Simulation summary

With GGA-PBEsol, we obtain for Fe<sub>Co</sub> in monoclinic CoPtGe<sub>2</sub> (P2<sub>1</sub>/m) (site fraction 1/8) an energy of substitution of 0.4 eV.
With GGA-PBEsol, we obtain for V<sub>N</sub><sup>×</sup> (site 1 of 3) in monoclinic In<sub>2</sub>Al<sub>2</sub>N<sub>3</sub>P (Pm) (-2.4% biaxial epitaxial strain on (001) (ordered-phase indexing), 32-atom simulation cell, elemental phases as reference) a defect formation enthalpy ΔH<sub>f</sub> of -1.1 eV.
With HSE, we obtain for the monoclinic CoCu<sub>5</sub>Al<sub>4</sub> (010) surface (C2/m) (7.9 Å thin film) (remark: doubtful) an electron work function of 4.7 eV.
With r²SCAN, we obtain for Cr<sub>Hf</sub><sup>×</sup> in cubic ordered Hf<sub>0.5</sub>Ti<sub>0.5</sub>Cr<sub>2</sub> (F-43m) (24 atoms per supercell) an average displacement of first-nearest-neighbor atoms away from the defect site of -0.037 Å and a max. displacement of host atoms of 0.040 Å.